Computed values

bare Mo(110) surface, MoCl5 adsorbed on a full inhibitor layer of butyltrihydroxysilane (bound by Si(nBu)(OH)3 → SiC4H11O3* + ½ H2; 5.2 per nm²), 1.54 nm² cell
functional: transition-state theory on rev-vdW-DF2//r2SCAN+rVV10
remark: not checked against measurements; each molecule is taken to wait as the bound ion; the adsorbed precursor is ionized, so this holds only at about one per cell; the reference layer relaxed to a lower form; with estimated vibrations
activation energy for molecular desorption from the Arrhenius equation at 400 °C: 1.24 eV
log10 of the rate constant for non-dissociative desorption in s⁻¹ at 250 °C: 4.8
log10 of the rate constant for non-dissociative desorption in s⁻¹ at 400 °C: 7.5
log10 of the rate constant for non-dissociative desorption in s⁻¹ at 550 °C: 9.2

HfO2 (amorphous, 6.7 surface F per nm²), MoCl5 adsorbed on a full inhibitor layer of butanethiol (bound by BuSH + F* → C4H9S* + HF; 4.2 per nm²), less one molecule per cell,, 1.19 nm² cell, gas at 10 Pa
functional: transition-state theory on HSE06-D3(BJ)//r2SCAN+rVV10
remark: not checked against measurements; one patch of a glass that a learned potential made; the slab has a lower form; with estimated vibrations
common logarithm of the fraction of sites occupied by the intact molecule at equilibrium at 400 °C, disregarding reactions: -6.2

dimerized Si(100)-(2×1) slab bearing one NH2 per dimer along one side of the row and one H per dimer along the other, reaction N-H* + MoCl5 → N-MoCl4* + HCl, 1.18 nm² cell, gas at 10 Pa
functional: transition-state theory on rev-vdW-DF2//r2SCAN+rVV10
remark: this method missed its lab check on sticking probabilities; a higher saddle may lie on the way; other bonds change too; the adsorbed by-product has given its proton to another atom; the saddle covers only part of the step; the saddle may be that of another motion
log10 of the backward rate constant (s⁻¹) at 250 °C: 12.3

clean distorted cubic-phase TaN(100), reaction MoCl5 → MoCl4* + Cl*, 1.54 nm² cell, gas at 10 Pa
functional: transition-state theory on r2SCAN+rVV10
remark: this method missed its lab check on sticking probabilities; a structure isn't fully relaxed; from a constrained structure, not a true saddle; includes a rearrangement of the surface; the ideal slab's distortion is peculiar to this cell; with estimated vibrations
lg(r_f / s⁻¹) per site, reverse reaction excluded, T = 250 °C: 3.7

amorphous Si3N4 with 4.3 NH2 and 4.3 NH per nm², reaction [C8H18O3P]* + Mo(CO)6 → [C8H18O3P]Mo(CO)5* + CO at a full inhibitor layer of octylphosphonic acid (bound by OctPO3H2 + NH2* → PC8H18O3* + NH3; 4.3 per nm²), less one molecule per cell,, 1.16 nm² cell, gas at 10 Pa
functional: transition-state theory on HSE06-D3(BJ)//r2SCAN+rVV10
remark: not checked against measurements; its edge-sharing tetrahedra may be unusually reactive; one patch of a glass that a learned potential made; the reference layer relaxed to a lower form; the slab has a lower form; with estimated vibrations
lg(r_net / s⁻¹) per site, competing pathways excluded, T = 150 °C: -18.9
lg(r_net / s⁻¹) per site, competing pathways excluded, T = 250 °C: -15.4
lg(r_net / s⁻¹) per site, competing pathways excluded, T = 350 °C: -12.9

bare Ru(0001) surface, reaction Ru(tmm)(CO)3 → C7H5O3Ru* + H* (by C-H scission; Ru(tmm)(CO)3 = tricarbonyl(trimethylenemethane)ruthenium) at a full inhibitor layer of hexafluoroacetylacetone (enol) (bound by Hhfac → C5HO2F6* + ½ H2; 2.5 per nm²), 1.57 nm² cell, gas at 10 Pa
functional: transition-state theory on rev-vdW-DF2//r2SCAN+rVV10
remark: not checked against measurements; the inhibitors move aside, over an unknown barrier; with estimated vibrations
Arrhenius activation energy of the reaction from the adsorbed state at 250 °C: 1.41 eV
log10[k(250 °C)/s⁻¹] for the adsorbed precursor state reacting: -1.2
log10 of the backward rate constant (s⁻¹) at 250 °C: 7.5
log10 of the reactive uptake coefficient at 250 °C: -16.4

Al2O3 (amorphous, 7.2 surface F per nm²), reaction MoCl5 → MoCl4* + Cl*, 1.11 nm² cell, gas at 10 Pa
functional: transition-state theory on r2SCAN+rVV10
remark: this method missed its lab check on sticking probabilities; includes a rearrangement of the surface; one patch of a glass that a learned potential made; the adsorbed molecule has a nearly broken bond; the saddle may be that of another motion; the slab has a lower form; with estimated vibrations
log10 of the pre-exponential factor for the reaction from the adsorbed state in s⁻¹ at 250 °C: 12.1
log10[k(250 °C)/s⁻¹] for the adsorbed precursor state reacting: -0.3

pristine (100) surface of TiN, RuO4 adsorbed on a full inhibitor layer of 2,2,6,6-tetramethyl-3,5-heptanedione (enol) (bound by Hthd → C11H19O2* + ½ H2; 1.7 per nm²), 1.78 nm² cell, gas at 10 Pa
functional: transition-state theory on r2SCAN+rVV10
remark: not checked against measurements; its electronic state is in doubt; with estimated vibrations
common logarithm of the fraction of sites occupied by the intact molecule at equilibrium at 250 °C, disregarding reactions: 0.0